First-principles data

When the (1-10) facet of CaHf15O31 (space group P1) is calculated with r2SCAN, the surface energy is 1.34 J/m². We ran the RPA on formation and cohesion (on r2SCAN's orbitals) on Ni2Ga3 (space group P-3m1) and found that its formation energy by the RPA is -0.42 eV per atom and its cohesive energy by the RPA is 3.76 eV per atom. When neutral Va_Se in MgMo6Se8 (space group P-1) (Se-rich) is calculated with r2SCAN, the formation energy is 2.82 eV. When the (001) facet of Rh7Au5Be10 (space group Amm2) is calculated with r2SCAN, the adsorption energy of whole H2 in r2SCAN is -0.91 eV.